Simulation summary

Formula, Symmetry, System, Theory, Result
MAB phase manganese aluminium boride, -, (0 4 1) face, r2SCAN meta-GGA, electron work function 4.63 eV
Ag3AsS4, Pmn21, -, r2SCAN+rVV10, ρ 5.02 g/cc; energy relative to competing phases 10 meV atom⁻¹; cohesion energy 3.24 eV atom⁻¹
okayamalite (Ca₂SiB₂O₇), -, -, r2SCAN meta-GGA, ρ 3.31 g/cc; energy relative to competing phases -1 meV atom⁻¹; cohesion energy 6.50 eV atom⁻¹
NiSb3, Im-3, -, r2SCAN meta-GGA, average volume per atom 24.2 A^3/atom
orthorhombic Mn₃Co₂RuAs₃, "Amm2, orthorhombic", -, r2SCAN meta-GGA, maximum local moment m_max 3.75 μ_B; spontaneous magnetization 1.19 T; unsigned degree of spin polarisation at EF 13 %; energy of the lowest non-ferromagnetic order relative to the ferromagnetic state 8 meV per magnetic atom
monoclinic ScIrO₄, "P2/c, monoclinic", (1 0 1) face, r2SCAN meta-GGA, surface energy σ 1.32 J/m²
monoclinic RbCr₃S₅, "C2/m, monoclinic", -, PBEsol+DMFT at 600 K with a fixed double counting, magnetic-ion PDOS normalized to the total DOS at the poorer DMFT gap edge (0 when the gap is absent or determined by a wide band) 47 %
FeB-type manganese monoboride, "Pnma, orthorhombic", "double counting: fixed, bands: pbesol, kelvin: 300", PBEsol+DMFT at 300 K with a fixed double counting, magnetic-ion PDOS normalized to the total DOS at the poorer DMFT gap edge (0 when the gap is absent or determined by a wide band) 0.00 %